Computed values

Compound, Method, Highest Γ phonon frequency (with NAC) [1/cm], Wavenumber of the LO mode at the zone centre [1/cm]
rock-salt LiI, revPBE, 259, 259